cubic TiPtPb (F-43m, no. 216)
functional: HSE06
volume: 20 Å³/atom

monoclinic Ba3Cu2P4 (C2/m, no. 12)
functional: PET-OMat-S (machine-learned potential)
bulk modulus K: 54 GPa

monoclinic PdPtSi2S6 (Cm, no. 8)
functional: HSE06
calculated electronic band gap: 2.3 eV

IrSn4 (Ccce), +1% uniaxial strain along [001]
functional: OFR2
remark: doubtful
electronic density of states near the Fermi level (within about 0.2 eV): 0.403 states/eV per atom

orthorhombic Sc6Ru3Pt2 (Immm, no. 71)
functional: PBEsol
formation energy from the elements: -0.7 eV atom⁻¹

1T-HfTe2 (P-3m1)
functional: LDA
electronic density of states near the Fermi level (within about 0.2 eV): 0.316 states/eV per atom
mean magnitude of the group velocity on the Fermi surface: 5.624 10⁵ m/s

hexagonal BaPdSe3 (P63/mmc, no. 194)
functional: N12
electronic density of states near the Fermi level (within about 0.2 eV): 0.447 states/eV per atom

LiCaCl3 (Cmc21)
functional: LDA
volume: 20 Å³/atom

cubic TaRuCoGa (F-43m, no. 216)
functional: HSE06
calculated electronic band gap: 0.0 eV

hexagonal Pd6SiC2 (P-6, no. 174), fixed Ti6SiC2 cell
functional: r2SCAN
calculated electronic band gap: 0.0 eV

Ca3In (Cmcm)
functional: MACE-MPA-0 (machine-learned potential)
lowest q = 0 optical phonon frequency ν_opt (minus sign if imaginary): 50.09 1/cm

tetragonal In8As7Sb (P-4m2, no. 115)
functional: HISS+SOC
calculated electronic band gap: 0.5 eV

orthorhombic In4AlPSb4 (Imm2, no. 44)
functional: HSE06
calculated minimum vertical band gap: 0.400 eV

monoclinic Co2Pt3Pd2 (C2/m, no. 12), ferromagnetically ordered
functional: TM
electronic density of states near the Fermi level (within about 0.4 eV): 1.024 states/eV per atom
spin polarization near the Fermi level: -38.21 %
largest single-site spin moment (m_max): 2.059 μ_B

orthorhombic Cu3Al5 (Pmmm, no. 47)
functional: MS-PBEl
electronic density of states near the Fermi level (within about 0.2 eV): 0.340 states/eV per atom

orthorhombic SnAl2GeP4 (Fmm2, no. 42)
functional: OFR2
electronic density of states near the Fermi level (within about 0.4 eV): 0.186 states/eV per atom